Crystal & Symmetry & Method & Lattice parameter along the a axis [angstrom] & c lattice constant [angstrom] \\
\hline
AgCa$_2$Ni$_3$Sb$_4$ & #115 & r²SCAN & 4.457 & 10.51 \\